Computed values

[r2SCAN+rVV10] single Co atom on freestanding 1T-ZrS₂ monolayer with one S vacancy in the top S layer, transition-state structure for through-plane migration across the sheet (remark: the spin state depends on the k-mesh): Hirshfeld moment of Co = 1.68 μB, net spin moment = 1 μB